Computed values

Calculations on GaAlAs2 (P-4m2) with Si on 6.25% of the Ga sites (6.8×10²⁰ cm⁻³) (ordered alloy, periodic array of neutral dopants, at the undoped r2SCAN lattice, no spin-orbit coupling) with HSE06 on r2SCAN geometries (remark: not checked against measurements; the sampled k-points may miss some valleys) yield a height of the Fermi level above the conduction band bottom in the undoped crystal with the same free-electron density and a uniform neutralising background of 0.395 eV. With DFT-HSE06, we obtain for the copper interstitial (Cu_i) in the vicinity of the Si(001)–SiO2 interface (structural model 2) (2.7 Å into the Si from interface 1, bonded to 1 O + 6 Si at charge +1, bonded to 1 O + 1 Si at charge -1) (remark: one site in one model; a metastable level; includes a wider rearrangement of the stack; its depth differs with its charge; includes rebonding) an optical (vertical) transition level ε_opt(-1→0) above the valence band edge of Si of 0.02 eV, a structural relaxation energy after vertical charging, q = -1 to q = 0 of 0.78 eV and a total mass-weighted displacement, 0/-1 of 23.4 amu^½ Å.